Calculated properties

* 4H-carborundum (P6₃mc, no. 186), started as P63mc (form 2): revPBE (remark: doubtful: it includes the strain energy of another functional's geometry) energy relative to the P3m1 structure -0.18 meV/atom
* rocksalt germanium carbide: SevenNet-0 (machine-learned potential) energy relative to the P3m1 structure 795.7 meV/atom
* CuAu-ordered In₀.₅Ga₀.₅Sb (P-4m2, no. 115): DFT (PBEsol) energy relative to the P3m1 structure -15.36 meV/atom
* zinc tin diarsenide (ZnSnAs₂) (P-4m2, no. 115): PET-OMat-S (machine-learned potential) energy relative to the P3m1 structure -36.68 meV/atom
* ordered In₀.₅Ga₀.₅Se (P4/ncc, no. 130): DFT-LDA (remark: doubtful: it includes the strain energy of another functional's geometry) energy relative to the P3m1 structure 4.21 meV/atom
* cubic perovskite lanthanum scandium oxide (Pm-3m, no. 221): DFT (PBE) (remark: doubtful) energy relative to the P3m1 structure 7.64 meV/atom
* 15R-zinc monosulfide: PBE+D3(BJ) (remark: doubtful: it includes the strain energy of another functional's geometry) energy relative to the P3m1 structure 0.49 meV/atom
* NaSbTe₂ (R-3m, no. 166): PET-OMat-S (machine-learned potential) energy relative to the P3m1 structure -112.7 meV/atom
* ordered CdSe₀.₅Te₀.₅ (R3m, no. 160): rSCAN (remark: doubtful: it includes the strain energy of another functional's geometry) energy relative to the P3m1 structure -1.60 meV/atom
* CuPt-ordered In₀.₅Ga₀.₅As (R3m, no. 160): DFT (PBE) energy relative to the P3m1 structure -10.58 meV/atom
* B2 titanium monoaluminide (Pm-3m, no. 221): TPSS (remark: doubtful: it includes the strain energy of another functional's geometry) energy relative to the P3m1 structure -183.8 meV/atom
* wurtzite Si₀.₅Ge₀.₅ (P6₃mc, no. 186): revPBE (remark: doubtful: it includes the strain energy of another functional's geometry) energy relative to the P3m1 structure 8.95 meV/atom